First-principles data

Within DFT-LDA, an NbOI2-type monolayer of NbOI2 (in a form with no polar shift, on the polar form's lattice) (remark: not checked against measurements; it has no polar well) is found to have an energy change on going from the polar form to this one of 0.0 meV per 8-atom cell. Within r²SCAN+rVV10, a single layer of NbOI2-type NbOBr2 (at +4% strain along the metal-oxygen chain axis with the other axis held, in a form with no polar shift, on the polar form's lattice) (remark: not checked against measurements) is found to have an energy change on going from the polar form to this one of 351.44 meV per 8-atom cell. a single layer of NbOI2-type NbOCl2 (at -2% strain along the halogen-bridged axis with the other axis held, in a form with the cell's two metals shifted opposite ways, on the polar form's lattice) was studied in DFT-LDA (remark: not checked against measurements), where its energy change on going from the polar form to this one equals 3.55 meV per 8-atom cell.